Computed values

Compound; Symmetry; System; Functional; Remark; Result; expt.
beta-molybdenum disilicide; -; Sn-on-Si substitution (Sn_Si), each chemical potential set to the energy per atom of the pure element; r²SCAN with HSE06 band edges; "an unsure finite-size correction; not checked against measurements"; "defect formation energy E^f for a mid-gap Fermi level 2.21 eV; stable charge state q at midgap EF 0.00 e"; -
the gas-phase dissociative electron attachment e⁻ + GaMeBr2 → GaMeBr + Br⁻; -; -; PBE0-D3(BJ)//ωB97X-D3(BJ); not checked against measurements; thermodynamic threshold (T = 0 K) 0.48 eV; -
reaction Al(C2H5)2(Cp)* → Al(C2H5)(Cp)* + C2H5* on Al-terminated θ-CuAl2(001); -; -; harmonic transition-state theory on optB88-vdW//rev-vdW-DF2; the same calculation in rev-vdW-DF2 missed its lab check on barriers; "log10(k1/s⁻¹), forward step, T = 200 °C 11.1; log10(k1/s⁻¹), forward step, T = 300 °C 11.4; log10(k1/s⁻¹), forward step, T = 400 °C 11.7; log10 of the reactive uptake coefficient per gas-surface collision at T = 300 °C 0.0"; -
Pd/Pd(111), single adatom; -; -; transition-state theory on r²SCAN+rVV10 with PBEsol's prefactor; "this method missed its lab check on barriers; the slab's magnetism may be an artefact"; "single-path hopping rate in the most favourable direction at 25 °C 1.4e+10 s⁻¹; single-path hopping rate in the most favourable direction at 100 °C 3.9e+10 s⁻¹"; -
α-titanium; P6_3/mmc; Nb at a substitutional site (Nb_Ti); RPBE; the same calculation in PBEsol missed its lab check; "relaxation volume 1.1 Å3; rate of change of formation energy with (001) in-plane biaxial tensile strain 7 meV/%; dE_f/dε (uniaxial stress ∥ [100], tensile ε > 0) 2 meV/%"; -
non-crystalline InGaZnO4; -; "In atom (neighbours O at 2.12, 2.13, 2.15, 2.19, 2.29 and 2.37 Å; nearest metal Ga at 3.08 Å; 3.29 Å from the defect) at interstitial H (charge 0; as H on metal; nearest metals Zn at 1.7 Å, Zn at 2.0 Å, Ga at 2.7 Å, Zn at 2.9 Å and In at 3.2 Å)"; r2SCAN meta-GGA; "a learned potential made the glass; this method's Ga and In couplings were 30 to 70% too small in two measured radicals; the isotropic part lacks core polarization; this form is never the stable one in HSE06"; "a_iso(¹¹⁵In) -26.0 MHz; principal value of A(¹¹⁵In) with the smallest magnitude -24.8 MHz; second-strongest principal hyperfine coupling to the indium-115 nucleus -26.1 MHz; largest-magnitude eigenvalue of the In-115 hyperfine matrix -27.0 MHz"; -
cadmium telluride; F-43m; -; r2SCAN meta-GGA; -; unit-cell parameter a 6.554 angstrom; a = 6.482 Å (zincblende, 298 K)
gaseous BMe(NMe2); -; name: (dimethylamido)(methyl)boron; ωB97X-D3(BJ); -; zero-point vibrational energy (ZPVE) 3.343 eV; -
CH3C(O)CHC(O)CO/Cu(111); -; -; rev-vdW-DF2; this method missed its lab check; ΔE_form with CH4, H2O and H2 gases as the energy reference 7.47 eV; -
wz-Al0.67Sc0.33N with a cation-site La concentration of 16.7%; -; (0001) epitaxial film, -2% biaxial strain, alloy modeled by one Al24Sc16La8N48 SQS; r²SCAN+rVV10; -; "mean Z*⊥(N), perpendicular to c -3.03 e; average Born effective charge of N, ∥ c -3.13 e"; -
CO on an a-HfO2 surface with an OH density of 6.7 nm⁻²; -; molecularly adsorbed at 0.84 per nm²; RPA@PBEsol//r²SCAN+rVV10; "not checked against measurements; one small patch, and a learned potential made the glass"; ΔE_ads (negative means binding) -0.25 eV; -
clean silicon (001) surface with a 2×1 reconstruction; -; reaction SbH3(g) → SbH2* + H* (dissociative adsorption) at the two atoms of one dimer (bare Ge and bare Ge), surface supercell of 2.36 nm²; r²SCAN+rVV10; -; "TS distance between the Sb and Ge atoms that become bonded 2.66 angstrom; TS distance between the H and Ge atoms that become bonded 2.10 angstrom; transition-state interatomic distance of the Sb–H bond broken in the reaction 1.85 angstrom; lower bound on the imaginary frequency of the transition state 769 cm-1"; -